When a RuO2 (110) [P4_2/mnm]/Ag2ZnSiS4 (010) [Pc] Schottky contact is calculated with r2SCAN+rVV10 with HSE06 band edges (remark: this method failed a lab check: a barrier's change between two metals on one substrate), the n-type Schottky barrier is 2.06 eV and the p-type Schottky barrier is 0.92 eV.
When Fm-3m LaSb(100) on P41212 TeO2(101) is calculated with r2SCAN+rVV10 with HSE06 band edges (remark: this method failed a lab check: a barrier's change between two metals on one substrate), the n-type Schottky barrier is 0.99 eV and the p-type Schottky barrier is 3.14 eV.